Measurements on Mg2SnS4 (orthorhombic, Pnma) find a band gap of 2.05 eV (approximate).
Q: What does B1WC give for magnesium tin sulfide (Mg₂SnS₄) in I-42m, #121?
A: The calculated min. direct gap is 3.589 eV.